DFT results

formula	space group	system	functional	remark	vacancy trapping energy of interstitial argon neglecting zero-point energy (positive when trapping is favorable) [eV]	energy released when the vacancy captures an interstitial Ar atom (positive if exothermic, with r²SCAN zero-point correction) [eV]
TiN	Fm-3m	Ar trapped at a vacancy of Ti, Ar next to 6 N and 12 Ti	RPBE on rescaled r2SCAN geometries	not checked against measurements; the small cell strains the interstitial, raising its energy	5.84	5.83